Simulation summary

When gold in place of an copper atom in amorphous Cu50Zr50 (mean over sites) is calculated with PBEsol on r²SCAN geometries (remark: not checked against measurements; a learned potential made the glass; sites were chosen for an easy hop of the host's atom), the binding energy to a neighboring Cu vacancy (positive = attractive) is 0.20 eV.